1. the aqueous cleavage of the Si-O bond of SiF3-OSn(OH)3 (a cluster model of a silicate of Sn) by HF with H3O⁺, 3 further explicit waters, etchant at 1 mol/L, its parts already together, associative path: ωB97M-V/SMD//B3LYP-D4 (remark: this method missed its lab check; includes the metal's uptake of water; the metal may hold too few waters; forms with a further bridge, which can be much lower, were left out) electronic energy of INT3 (adduct) relative to the separated reactants -170.4 kJ mol⁻¹, electronic energy of the fourth transition state relative to the separated reactants (Si-O breaks and H transfer) -138.2 kJ/mol, electronic energy ΔE of the product complex referenced to the free reactants -150.6 kJ mol⁻¹
2. the aqueous cleavage of the Si-O bond of SiF3-OHf(OH)3 (a cluster model of a silicate of Hf) by HF2⁻, 3 further explicit waters, etchant at 1 mol/L, associative path: ωB97M-V/SMD//B3LYP-D4 (remark: this method missed its lab check; includes the metal's uptake of water; the metal may hold too few waters; forms with a further bridge, which can be much lower, were left out) electronic energy of INT3 (adduct) relative to the separated reactants -192.4 kJ mol⁻¹, ΔE_elec of TS4 (Si–O cleavage) vs. separated reactants -122.6 kJ mol⁻¹, electronic energy ΔE of the product complex referenced to the free reactants -175.3 kJ mol⁻¹
3. Ti-O bond breaking by H₂O₂(aq), without O-O scission, in TiO₂ modeled as a Ti(OH)F₂-OTi(OH)₃ cluster, 3 additional explicit waters, etchant concentration 1 mol/L, via initial coordination of the entering group to the metal: ωB97M-V/SMD//B3LYP-D4 (remark: this method missed its lab check; includes the metal's uptake of water; the metal may hold too few waters; forms with a further bridge, which can be much lower, were left out) ΔE_elec of I3 relative to the reactant asymptote, bond intact and a new group other than water on the metal -135.7 kJ mol⁻¹, ΔE_elec of TS4 (Ti–O cleavage) vs. separated reactants -94.7 kJ mol⁻¹, electronic energy ΔE of the product complex referenced to the free reactants -114.9 kJ mol⁻¹
4. the aqueous cleavage of the Zr-O bond of ZrF3-OSi(OH)3 (a cluster model of a silicate of Zr) by HF with H3O⁺, 3 further explicit waters, etchant at 1 mol/L, its parts already together, a path on which the metal first binds the new group: ωB97M-V/SMD//B3LYP-D4 (remark: this method missed its lab check; includes the metal's uptake of water; the metal may hold too few waters; forms with a further bridge, which can be much lower, were left out) ΔE_elec of I3 relative to the reactant asymptote, bond intact and a new group other than water on the metal -147.9 kJ mol⁻¹, ΔE_elec of TS4 (Zr–O cleavage) vs. separated reactants -132.7 kJ mol⁻¹, electronic energy ΔE of the product complex referenced to the free reactants -144.5 kJ mol⁻¹